Calculated properties

| Compound | System | Theory | Remark | Lower limit of log10 of the uptake rate on Mo(110) over that on hydroxylated Si3N4 (150 °C) | Lower limit of log10 of the uptake rate on Mo(110) over that on hydroxylated Si3N4 (250 °C) | Lower limit of log10 of the uptake rate on Mo(110) over that on hydroxylated Si3N4 (350 °C) | Upper limit of log10 of the uptake rate on Mo(110) over that on hydroxylated Si3N4 (150 °C) | Upper limit of log10 of the uptake rate on Mo(110) over that on hydroxylated Si3N4 (250 °C) | Upper limit of log10 of the uptake rate on Mo(110) over that on hydroxylated Si3N4 (350 °C) |
|---|---|---|---|---|---|---|---|---|---|
| pristine Mo(110) against a β-Si<sub>3</sub>N<sub>4</sub>(0001) surface carrying 6.0 OH and 6.0 NH groups per nm² | initial uptake of bis(ethylbenzene)molybdenum with no inhibitor, gas-phase precursor at a pressure of 10 Pa | transition-state theory on rev-vdW-DF2//r²SCAN+rVV10 (no better than guessing on published processes) | this method missed its lab check on sticking probabilities; first steps on ideal surfaces, not a film's selectivity; the limits are for a further step that takes 1 s or no time; the slab has a lower form; this approach missed its lab check on selectivity; uptake on Mo(110) may be too high; uptake on hydroxylated Si3N4 may be too low | 14.3 | 12.6 | 11.5 | 18.4 | 18.5 | 18.0 |